Calculated properties

DFT-PBEsol run on RhNi₄Cu₄ (I4/mmm) finished: lattice constant a = 7.551 Å, lattice constant c = 3.519 Å, density = 9.797 g/cm³, mean distance to the nearest neighbour = 2.491 Å, shortest distance between two atoms = 2.484 Å
DFT-r2SCAN run on AgCu₂I₄ (I4̄), neutral Ag vacancy defect (VAg), 35-atom cell finished: density of states within about 0.4 eV of the Fermi level = 0.864 states/eV per atom
SOGGA run on La2Pd (R-3m) finished: volume = 29.0 Å³ per atom
DFT-r2SCAN run on InGa₅Al₂N₈ (C222), neutral Ga vacancy defect (VGa) (site 2 of 3), 32-atom cell finished: net spin moment of the cell = 3 μB, largest spin moment on one atom = 0.604 μB